- Ti3AlN in Cmcm, (010) surface: r²SCAN work function Φ 4.01 eV
- Nb3Mo in #225, (210) surface plane: r²SCAN work function Φ 3.95 eV
- TlCu4S3 in #123, (001) surface plane: r²SCAN work function Φ 3.61 eV
- Fe4Rh3 in R-3m, (01-12) surface: r²SCAN work function Φ 4.12 eV
- CoPt3Si8 in Pm-3m, (111) surface, no spin: r²SCAN work function Φ 4.69 eV
- V2Mo13 in #2, (1-10) surface plane: r²SCAN work function Φ 4.01 eV
- BaAg2Sn2 in #139, (112) surface plane: r²SCAN work function Φ 3.89 eV
- Ba4O3 in R-3m, (01-15) surface: r2SCAN+rVV10 work function Φ 2.62 eV
- Ti4Nb3Mo2 in #2, (22-1) surface plane: r²SCAN work function Φ 4.50 eV
- L10 NiPt in #123, (201) surface plane: r²SCAN work function Φ 4.76 eV
- NaPt2Ga4 in #62, (001) surface plane: r²SCAN work function Φ 3.70 eV
- Cu7Au in Fm-3m, (110) surface: r²SCAN work function Φ 4.59 eV
- ZrPdGa2 in #62, (010) surface plane: r²SCAN work function Φ 4.38 eV
- Zr3FeN in Cmcm, (130) surface: r²SCAN work function Φ 3.75 eV
- GdCdIn2 in #63, (110) surface plane: r²SCAN work function Φ 4.03 eV
- Th2C in R-3m, (10-17) surface: r2SCAN+D4 work function Φ 2.81 eV
- ScRu2 in P63/mmc, (10-10) surface: r2SCAN+rVV10 work function Φ 3.66 eV
- Rh3Cd2Sn in #65, (100) surface plane: r²SCAN work function Φ 4.55 eV
- NiGeSb in P21/c, (10-1) surface, no spin: RPBE work function Φ 4.37 eV
- Ta4CoBe in #97, (332) surface plane, no spin: r²SCAN work function Φ 4.38 eV
- Ti10O13 in #12, (40-3) surface plane: GGA-PBEsol work function Φ 2.71 eV
- GdNi2Zn3 in P6/mmm, (11-21) surface: r²SCAN work function Φ 3.84 eV
- SrPd5 in #191, (21-30) surface plane: r²SCAN work function Φ 3.83 eV
- Hf2Cr2C3 in C2/m, (31-1) surface, no spin: r²SCAN work function Φ 3.88 eV